Computed values

We ran r²SCAN+rVV10//rev-vdW-DF2 on the reaction IrF6* + B* → IrF5* + BF* on the Ir(211) surface (remark: this method puts whole depositions too far uphill) and found that its ΔrE for separately adsorbed species is -2.66 eV.

We ran DFT (r2SCAN) on the (111) coherent twin boundary in AuCu3 (space group Pm-3m) (remark: not checked against measurements) and found that its fault energy per unit area is 30.1 mJ/m².

When an ordered monolayer of the amine C4H11N (R-NH2 → RNH2*, R = butyl) on bare Co(0001) (3.81 molecules per nm², 1 per cell) is calculated with optB88-vdW on rev-vdW-DF2 geometries (remark: not checked against measurements), the average reaction energy per adsorbate (uncoated surface and gas as reference, negative = favourable) is -1.20 eV.

We ran ωB97M(2)//PBE0-D3(BJ) on the gas-phase reaction InMe3 + NH3 → InMe2(NH2) + CH4 (remark: not checked against measurements; the barrier from the reactants' complex may be much higher) and found that its one-step barrier height in enthalpy at 298 K with respect to the free reactants is 70.9 kJ mol⁻¹.

We ran CCSD(T)//ωB97X-D3(BJ) on gas-phase MoCl2Br2 fragmenting into MoClBr2 and atomic chlorine (remark: not checked against measurements; some of this molecule's thresholds have a large triples correction) and found that its bond dissociation energy at 0 K is 3.38 eV.

When the reaction PH2* → PH* + H* on Si-terminated tetragonal MoSi2(112) is calculated with harmonic transition-state theory on optB88-vdW//rev-vdW-DF2 (remark: the same calculation in rev-vdW-DF2 missed its lab check on barriers), the log10(kf/s⁻¹) at 200 °C is 5.9, the log10(kf/s⁻¹) at 300 °C is 7.0, the log10(kf/s⁻¹) at 400 °C is 7.7 and the log10 of the reverse rate constant in s⁻¹ at 300 °C, per site at unit coverages is 3.9.

When N-site O complexed with Al-site Hf (ON–HfAl) in 2H-AlN (most favourable atomic arrangement for each defect charge) is calculated with DD-r²SCAN (remark: not checked against measurements), the minimum principal component of the elastic dipole tensor for q = 0 (positive = expansive) is 8.7 eV, the P2 (q = 0), elastic dipole tensor eigenvalue with P1 ≤ P2 ≤ P3 (positive for expansion) is 16.1 eV and the highest principal component of the elastic dipole tensor, P_max (charge state 0, positive for expansion of the host) is 24.4 eV.

When an N atom (bonded to 3 C, and to Hf of the surface) of intact adsorbed NEt3 on amorphous HfO2 with a surface OH density of 6.7 nm⁻² (areal coverage of 0.84 per square nanometer) is calculated with r²SCAN on r²SCAN+rVV10 geometries (remark: one small patch, and a learned potential made the glass), the atoms-in-molecules (AIM) charge on N in the ground state is -1.11 e, the q_Bader(N) with the core hole (hole charge included) is -1.13 e and the adsorbate Bader electron gain in the core-hole state (overstates charge transfer) is 0.13.

When Si-site Nb (NbSi) in low quartz (SiO2) (μ_tot(q = -1) = 2 μB, μ_tot(q = -2) = 1 μB) is calculated with DFT (r2SCAN) (remark: a lower electronic state was found; one vibration describes it poorly; from an extrapolated curve; such barriers missed their lab check, and real ones can be far lower), the Marcus barrier for electron capture in charge state -1 is 0.63 eV and the Marcus barrier for valence-band hole capture by the -2 charge state is 0.83 eV.

We ran r²SCAN ΔSCF on r²SCAN+rVV10 geometries on an O atom (in C5MoO5; bonded to C, and to Mo of the surface) of the adsorbed product of the step Mo(CO)6 → Mo(CO)5* + CO* on clean Mo(110) (areal coverage of 0.89 per square nanometer) (remark: its lab check passed, but had no case like this; the product may have lower forms) and found that its O 1s BE (vs. EF, one-point calibration to experiment) is 530.75 eV.

We ran harmonic transition-state theory on rev-vdW-DF2 on the reaction TiCpCl2* → TiCpCl* + Cl* on Si-terminated C54-TiSi2(111) (remark: this method missed its lab check on barriers) and found that its log10(kf/s⁻¹) at 200 °C is 10.4, its log10(kf/s⁻¹) at 300 °C is 10.7, its log10(kf/s⁻¹) at 400 °C is 11.0 and its log10 of the reverse rate constant in s⁻¹ at 300 °C, per site at unit coverages is 10.2.

When the reaction [C5HF6O2]* + MoCl5 → Cl* + [C5HF6O2]MoCl4 at a full inhibitor layer of hexafluoroacetylacetone (enol) (bound by Hhfac + NH2* → C5HO2F6* + NH3; 1.7 per nm²), less one molecule per cell, on amorphous Si3N4 surface with 4.3 NH2 nm⁻² and 4.3 NH nm⁻² (supercell area 1.16 nm², p_gas = 10 Pa) is calculated with transition-state theory on rev-vdW-DF2//r²SCAN+rVV10 (remark: not checked against measurements; a higher saddle may lie on the way; its edge-sharing tetrahedra may be unusually reactive; one patch of a glass that a learned potential made; other bonds change too; the slab has a lower form; with estimated vibrations), the common logarithm of the forward reaction rate coefficient (per second, from the adsorbed state) at 400 °C is -2.1.

We ran optB88-vdW//rev-vdW-DF2 on Zn(iPr-amd)(C2H5) adsorbed on Cu(111) (iPr-amd: N,N'-diisopropylacetamidinate) (remark: the same calculation in rev-vdW-DF2 missed its lab check on binding energies; some starts fell apart, so it may be short-lived) and found that its ΔG_ads (harmonic approximation, 200 °C, 10 Pa) is -0.10 eV, its ΔG_ads (harmonic approximation, 300 °C, 10 Pa) is 0.22 eV and its ΔG_ads (harmonic approximation, 400 °C, 10 Pa) is 0.55 eV.

When the gas-phase ion-pair formation e⁻ + BMe2(OAc) → BMe2⁺ + OAc⁻ + e⁻ is calculated with B2GP-PLYP-D3(BJ)//ωB97X-D3(BJ) (remark: not checked against measurements), the thermodynamic threshold energy at 0 K is 8.44 eV.

We ran rev-vdW-DF2 on RuO(ads) on Zn-precovered Ru(0001) with an Zn areal density of 13.8 × 10^14 cm⁻² (periodic surface cell of 1.02 square nanometres) (remark: this method missed its lab check on clean surfaces) and found that its formation energy relative to Ru(s), H2O(g) and H2(g) is 0.00 eV and its adsorption energy relative to that on the clean surface (positive = destabilized) is -1.22 eV.

When the formation of the CFI⁺/I⁻ ion pair in electron collisions with free CFI2 molecules is calculated with ωB97M-V//ωB97X-D3(BJ) (remark: not checked against measurements), the thermodynamic threshold energy at 0 K is 7.74 eV.